DFT results

Compound & Space group & Case & Theory & Remark & Result \\
\hline
N on O's site with added F near the interface of amorphous SiO2 on amorphous InGaZnO4 (model 2) & - & 1.5 Å into the amorphous InGaZnO4 from interface 1 & HSE & one site in one model & total spin magnetic moment (q = -2) 0.00 Bohr magnetons \\
bare Ir(111) & - & band of the antisymmetric N-C stretch of CH3 bonded to N (mixed with the rock of CH3 bonded to N; the higher in wavenumber of 2 such; 3 modes per cell) at the reacting site after the step Hf(NMe2)4 → Hf(NMe2)3* + NMe2*, 1.0 nm² cell & rev-vdW-DF2 & the product may have lower forms & average interatomic distance in the bonds that stretch 1.462 angstrom \\
baddeleyite-type hafnia & - & Al-for-Hf substitution next to a Li interstitial, charge 0, atom: Li with 5 O at 1.89 to 2.07 Å, 1 Al at 2.37 Å and 1 Hf at 2.72 Å, part of the defect & r2SCAN ΔSCF & such values missed their lab check, which had only other elements & ΔE_B(Li 1s) relative to Li_Hf (q = -3) 0.52 eV; initial-state component of the Li 1s XPS chemical shift, referenced to lithium substituting for hafnium in the -3 charge state 1.13 eV; core-hole screening contribution to the Li 1s binding-energy shift with respect to substitutional Li_Hf with charge -3 -0.61 eV \\
cubic trinickel silicide & No. 221 & neutral Ni monovacancy & optB86b-vdW on r2SCAN geometries & not checked against measurements & formation energy relative to bulk Ni 1.56 eV \\
additional C atom in a-Ti₃₅Si₂₂N₄₃ & - & ensemble mean over cells, highest-energy saddle on the easiest percolating route & r²SCAN & a learned potential made the glass & nearest-neighbour distance of C 1.81 angstrom; CN(C) 3 \\
α-cristobalite SiO2(101) with 4.9 single silanols per nm² & - & reaction Al-O-H* + InMe3 → Al-O-InMe2* + CH4 (next cycle's ligand exchange; following O-H* + AlMe3 → O-AlMe2* + CH4 and then O-AlMe2* + H2O → O-AlMe(OH)* + CH4 and then O-AlMe(OH)* + H2O → O-Al(OH)2* + CH4; the grafted Al is bonded to one O and one OH of the surface), 1.63 nm² cell & RPBE//r2SCAN+rVV10 & not checked against measurements; the reference surface relaxed to a lower form; the starting fragment isn't quite the equation's & adsorption energy prior to reaction (negative values indicate binding) -0.23 eV; E_rxn (non-interacting reactants to non-interacting products) -1.63 eV; pre-desorption reaction energy E_rxn (vs. separated reactants) -1.54 eV; energy required to desorb the gaseous product -0.09 eV \\
monoclinic zirconium dioxide & - & Ga-for-Zr substitution next to a Si-for-Zr substitution, charge -1, C1 symmetry, atom: the defect's Si, with 4 O as neighbours & r²SCAN & - & single-atom spring constant k_max along the stiffest direction with all other atoms clamped 44.6 eV/Å²; second-largest eigenvalue of the single-atom Hessian (all other atoms frozen) 40.4 eV/Å²; self-force constant along the softest principal axis with the rest of the lattice frozen 29.1 eV/Å² \\
H-terminated Ge(111) (one H per surface Ge atom) & - & etch step (*Ge)Si(OH)3 + HCl(g) → *GeH + SiCl(OH)3(g) (HCl breaking the last Si-Ge back bond), simulation box with 1.25 nm² in-plane area & transition-state theory on rev-vdW-DF2//r2SCAN+rVV10 & r2SCAN+rVV10 missed its lab check on barriers & common logarithm of the rate in s⁻¹ per empty site for crossing the barrier from the gas at 1 Torr and 25 °C -10.8; common logarithm of the rate in s⁻¹ per empty site for crossing the barrier from the gas at 1 Torr and 250 °C -5.6; common logarithm of the rate in s⁻¹ per empty site for crossing the barrier from the gas at 1 Torr and 600 °C -2.7; log10 of the elementary-step rate constant in s⁻¹ from the adsorbed state at T = 25 °C -6.0; log10 of the elementary-step rate constant in s⁻¹ from the adsorbed state at T = 250 °C 1.6; log10 of the elementary-step rate constant in s⁻¹ from the adsorbed state at T = 600 °C 5.6 \\
beta-Si3N4 & P63/m & Hf on Si's site next to Si on N's site, charge -2, spin 1/2, on the N site with 3 Si at a mean 1.74 Å, about C1 symmetry, nucleus: N with 3 Si at 1.70 to 1.83 Å, 2.73 Å from the atom with the most spin & r2SCAN on HSE06 geometries & - & ¹⁴N nuclear quadrupole coupling constant -2.28 MHz; Voronoi spin population of the atom 0.027 electrons \\
uncovered W(110) surface & - & reaction ZnEt* → Zn* + Et* (further dissociation; following ZnEt2 → ZnEt* + Et*; the grafted Zn is bonded to three W of the surface), slab model with a 1.13 nm² lateral cell & RPBE//r2SCAN+rVV10 & not checked against measurements & Δ_rE 0.47 eV; ΔE to the best-site product found 0.00 eV \\
α-aluminum oxide & - & Au-for-Al substitution, relaxed off-site Au configuration, -2 charge state & r2SCAN + T-matrix & not checked against measurements; the defect's scattering is probably a little low; a charged defect's resonance can depend on the cell's size & frequency of the lowest phonon-scattering resonance, sharp or broad, determined from scattering phase shifts 2.3 THz \\
wurtzite GaN & P63mc & Pd on Ga's site, charge 0, spin 3/2, about C3v symmetry, nucleus: Pd with 4 N at 2.09 Å, part of the defect and with the most spin & PBEsol on HSE06 geometries & transition-metal guests' couplings missed their lab check; the orbital term is left out, and may be large & ¹⁰⁵Pd axial hyperfine constant b (with A∥ = a + 2b) 0.05 MHz \\
Si & Fd-3m & interstitial Zn at the 90° Shockley partial, Burgers vector 1/6⟨112⟩, line along ⟨110⟩, glide plane (111), core structure: glide set, with the single-period reconstruction, one defect per 15.4 Å of line & HSE06 on r2SCAN geometries & not checked against measurements & lowest-formation-energy charge state in the dislocation core, E_F at midgap 0.00 e; stable q (bulk site, E_F − E_V = E_g/2) 1 e; (+2/+1) transition level above the bulk valence band maximum for the defect at the dislocation core 0.15 eV; (+1/0) transition level above the bulk valence band maximum for the defect at the dislocation core 0.49 eV; bulk defect level (+2/+1) above E_v 0.34 eV; bulk defect level (+1/0) above E_v 0.74 eV \\
amorphous As2Se3 & - & reaction As-Se + NH3 → As-NH2 + H-Se of one molecule with one As-Se bond, at one 2.5 Å bond picked as typical, with the attacked As bonded to 3 Se, and the leaving Se to 2 As at an angle of 88° to the bond & rev-vdW-DF2 on r2SCAN+rVV10 geometries & not checked against measurements; a learned potential made the glass & pre-reactive complex energy relative to the separated reactants (free molecule and empty glass) 0.05 eV \\
aluminum nitride & - & Ca-for-Al substitution next to a Ga-for-Al substitution, charge +1, spin 1, about C1 symmetry, nucleus: Ca with 5 N at 2.16 to 2.86 Å, part of the defect, 2.22 Å from the atom with the most spin & HSE & - & Voronoi spin population of the atom 0.099 electrons; integrated s spin density inside the atomic PAW sphere 0.016 electrons; p-orbital spin population in the atom's PAW sphere 0.023 electrons; d-projected spin magnetization within the atom's PAW sphere 0.068 electrons \\
amorphous In-Ga-O with In:Ga = 2:1 & - & In atom (bonded to 6 O at 2.00 to 2.56 Å), quenched, defect-free, sample ID 8 & r2SCAN with semicore states & such values missed their lab check, which had only other elements; a learned potential made the glass & ¹¹⁵In quadrupolar coupling constant C_Q -290 MHz \\